Computed values

crystal & symmetry & case & method & remark & result \\
\hline
Ag$_{2}$AlBS$_{4}$ & I$\bar{4}$ & - & DFT (PBEsol) & - & hole conductivity effective mass (directional harmonic mean) 0.838 m_0; Hill shear modulus 23.88 GPa; Hill-averaged Young's modulus 65.70 GPa; elastic tensor component C$_{11}$ 115.6 GPa; elastic tensor component C$_{12}$ 76.61 GPa \\
SbS2 & C2/m & +0.5% biaxial strain in the (001) plane & optB86b-vdW & - & calculated band gap 0.7 eV \\
K$_{2}$Li$_{2}$Se$_{4}$Zr & C222 & - & r2SCAN meta-GGA & - & D$_{calc}$ 3.200 g/cm³; nearest-neighbor distance averaged over all atoms 2.778 Å; unit-cell edge length a 6.191 Å; unit-cell edge length b 13.56 Å; c 6.168 Å; average bond length from K to its 16 closest atoms 3.884 Å \\
Co$_{3}$NbTi$_{4}$ & P4/mmm & - & r2SCAN meta-GGA & doubtful: the cells may be in different spin or electronic states, so their differences needn't come from the stated change & enthalpy of formation -0.3 eV per atom \\